According to AM05, NiAs-type TiS has a density of states within about 0.2 eV of the Fermi energy of 0.630 states/eV per atom and a ⟨v$_{F}$⟩ of 2.777 10⁵ m/s.
At the HISS level, the (110) facet of MgY$_{5}$Sc$_{4}$ (P4/mmm, no. 123) (7.3 Å thick film) shows a density of states within about 0.2 eV of the Fermi energy of 1.483 states/eV per atom.
At the r2SCAN+SOC level, the (110) facet of BaAu$_{2}$InSn (P4/nmm, no. 129) (9.8 Å thick film) shows a density of states within about 0.2 eV of the Fermi energy of 0.443 states/eV per atom.
According to r2SCAN, a (11$\bar{2}$0)-oriented slab of PtNiO$_{2}$ (about 7 Å thick, orientation given in the ordered crystal's axes, with mercury in place of the outermost nickel) has a density of states within about 0.2 eV of the Fermi energy of 0.340 states/eV per atom.
At the PBEsol level, the (001) facet of Au$_{6}$Sn$_{2}$Bi (C2/c, no. 15) (14.0 Å thick film) shows a density of states within about 0.2 eV of the Fermi energy of 0.346 states/eV per atom.
At the HSE06 level, the (100) facet of WPt$_{5}$ (Cmmm, no. 65) (3.9 Å thick film) shows a density of states within about 0.2 eV of the Fermi energy of 0.500 states/eV per atom.
According to PBEsol, a (001)-oriented slab of Fe$_{2}$Pd$_{8}$Au (film thickness ~12 Å, plane indexed on the ordered lattice) has a density of states within about 0.2 eV of the Fermi energy of 0.771 states/eV per atom, a spin polarization near E$_{F}$ of -44.60 % and a largest on-site spin moment of 3.391 μB.
According to rVV10, a two-dimensional crystal of AgS$_{2}$ (Fmmm, no. 69) (3-layer-thick film) has a density of states within about 0.2 eV of the Fermi energy of 0.174 states/eV per atom.
According to LDA, the (110) facet of Fe$_{2}$Ir (C2/m, no. 12) (5.3 Å thick film) has a density of states within about 0.2 eV of the Fermi energy of 1.403 states/eV per atom, a spin polarization near E$_{F}$ of -27.37 % and a largest on-site spin moment of 3.092 μB.
According to HISS, the (010) surface of Ta2Co3Cu3 (Cm) (5.4 Å film) has a density of states within about 0.2 eV of the Fermi energy of 0.370 states/eV per atom.
At the PBEsol level, the (110) surface of Rh2ZnB (Cmcm) (11.2 Å film) shows a density of states within about 0.2 eV of the Fermi energy of 0.422 states/eV per atom.
According to HSE06, the (101) facet of Ti$_{2}$Pd$_{3}$Ag (P4/mmm, no. 123) (11.0 Å thick film) has a density of states within about 0.2 eV of the Fermi energy of 0.478 states/eV per atom.
According to r2SCAN+rVV10, Ag$_{4}$Cu (P4/mmm, no. 123) has a density of states within about 0.2 eV of the Fermi energy of 0.267 states/eV per atom.
At the HSE06 level, BaAuIn$_{2}$Ge (I4mm, no. 107) shows a density of states within about 0.2 eV of the Fermi energy of 0.256 states/eV per atom.
According to PBEsol+SOC, a (0001)-oriented slab of CoPd (~8 Å slab cut parallel to {111} of the cubic parent structure, with Ru occupying the outermost Pd sites) has a density of states within about 0.2 eV of the Fermi energy of 1.754 states/eV per atom, a largest on-site spin moment of 1.578 μB and a maximum absolute m$_{orb}$ over all atomic sites of 0.082 μB.
At the r2SCAN+SOC level, the (110) facet of Ag$_{2}$Cu$_{7}$ (I4/mmm, no. 139) (3.9 Å thick film) (remark: doubtful) shows a density of states within about 0.2 eV of the Fermi energy of 0.302 states/eV per atom.
At the PBEsol level, La$_{2}$PtSe (P6$_{3}$/mmc, no. 194) shows a density of states within about 0.2 eV of the Fermi energy of 0.468 states/eV per atom, a modulus of rigidity (Hill average) of 28.09 GPa, a VRH Young's modulus of 74.45 GPa, an elastic modulus C$_{11}$ of 101.1 GPa, an elastic modulus C$_{12}$ of 46.34 GPa and an elastic modulus C$_{13}$ of 53.53 GPa.
At the r2SCAN level, the (10$\bar{1}$1) facet of Ag$_{7}$Cu$_{2}$ (P$\bar{3}$m1, no. 164) (9.7 Å thick film) shows a density of states within about 0.2 eV of the Fermi energy of 0.262 states/eV per atom.
According to HSE06, the (100) surface of V2Ni13 (P-1) (8.5 Å film) has a density of states within about 0.2 eV of the Fermi energy of 0.482 states/eV per atom.
According to r2SCAN, Ti$_{4}$RuAg (P4/mmm, no. 123) has a density of states within about 0.2 eV of the Fermi energy of 0.522 states/eV per atom.
At the HSE06 level, YZr4Ru5 (P4/mmm) shows a density of states within about 0.2 eV of the Fermi energy of 0.211 states/eV per atom.
According to r2SCAN, the (100) facet of MgLaIrSi$_{2}$ (I$\bar{4}$m2, no. 119) (6.2 Å thick film) has a density of states within about 0.2 eV of the Fermi energy of 0.542 states/eV per atom.
According to HSE06, the (111) facet of TaH$_{2}$ (Fm$\bar{3}$m, no. 225) (5.2 Å thick film) has a density of states within about 0.2 eV of the Fermi energy of 0.447 states/eV per atom.
At the LDA level, a (100)-oriented slab of SrCu$_{2}$As$_{2}$ (about 11 Å thick, orientation given in the ordered crystal's axes, with silver in place of the outermost copper) shows a density of states within about 0.2 eV of the Fermi energy of 0.326 states/eV per atom.
According to v2-sregTM, the (110) surface of La3Au2Si4 (C2/m) (7.9 Å film) has a density of states within about 0.2 eV of the Fermi energy of 0.383 states/eV per atom.
According to r2SCAN, the (110) facet of Sc$_{5}$RhGa$_{4}$ (P4/mmm, no. 123) (7.0 Å thick film) has a density of states within about 0.2 eV of the Fermi energy of 0.928 states/eV per atom.
At the r2SCAN level, Zr$_{4}$VN$_{4}$ (I4/m, no. 87) shows a density of states within about 0.2 eV of the Fermi energy of 0.372 states/eV per atom.
At the HSE06 level, HfNb2B4 (Immm) shows a density of states within about 0.2 eV of the Fermi energy of 0.133 states/eV per atom.
At the SOGGA level, Y$_{5}$RhAu$_{4}$ (P4/mmm, no. 123) shows a density of states within about 0.2 eV of the Fermi energy of 0.642 states/eV per atom.
At the PBEsol level, the (010) facet of Au$_{3}$In$_{5}$Sb (Imm2, no. 44) (20.9 Å thick film) shows a density of states within about 0.2 eV of the Fermi energy of 0.384 states/eV per atom.
At the HSE12 level, the (110) facet of La$_{4}$CuZn (P4/mmm, no. 123) (7.9 Å thick film) shows a density of states within about 0.2 eV of the Fermi energy of 0.626 states/eV per atom.
At the HSE06 level, the (11$\bar{2}$0) facet of CuZnTe$_{2}$ (P3m1, no. 156) (4.1 Å thick film) shows a density of states within about 0.2 eV of the Fermi energy of 0.271 states/eV per atom.